CNdRh3 (#221), +0.75% (001) biaxial strain by PBEsol (remark: doubtful) -> density of states N(E) averaged over approximately EF ± 0.2 eV 0.167 states/eV per atom